When an H atom (neighbours Ga at 1.68 Å (which has 3 O), In at 1.92 Å (4 O); nearest O at 2.67 and 2.71 Å) at an O vacancy holding one H (charge 0; as H on metal; the missing O was bonded to 3 In and 1 Ga; nearest metals In at 1.9 Å, Zn at 2.1 Å, In at 2.3 Å, Ga at 3.0 Å and Ga at 3.5 Å) in amorphous InGaZnO<sub>4</sub> with a low mass density of 5.53 g cm⁻³ is calculated with HSE06 on r2SCAN geometries (remark: not checked against measurements; a learned potential made the glass; this form is never the stable one in HSE06), the isotropic ¹H HFCC is 6.5 MHz, the principal value of A(¹H) with the smallest magnitude is 5.2 MHz, the intermediate-magnitude principal value of the ¹H hyperfine tensor is 5.5 MHz and the strongest principal hyperfine coupling to the hydrogen-1 nucleus is 8.7 MHz.

When an H atom (nearest O at 0.988 and 2.83 Å; its O has Ga at 1.93 Å (which has 4 O), Ga at 1.94 Å (4 O)) at an O vacancy holding two H (charge +1; as one H on metal and a hydroxyl; the missing O was bonded to 3 Ga; nearest metals Ga at 1.9 Å, Ga at 1.9 Å, Ga at 2.5 Å, Ga at 3.3 Å and Ga at 3.5 Å) in amorphous Ga<sub>2</sub>O<sub>3</sub> is calculated with r2SCAN (remark: not checked against measurements; a learned potential made the glass; this form is never the stable one in HSE06), the isotropic ¹H HFCC is -3.7 MHz, the principal value of A(¹H) with the smallest magnitude is -15.8 MHz, the intermediate-magnitude principal value of the ¹H hyperfine tensor is -20.1 MHz and the strongest principal hyperfine coupling to the hydrogen-1 nucleus is 24.8 MHz.